Computed values

Compound	Theory	Remark	Reaction energy (each species adsorbed separately) [eV]
surface reaction Mo(CH3)Cl4* + H* ⟶ MoCl4* + CH4* on the Mo(321) slab	optB88-vdW//rev-vdW-DF2	this method puts whole depositions too far uphill	-0.24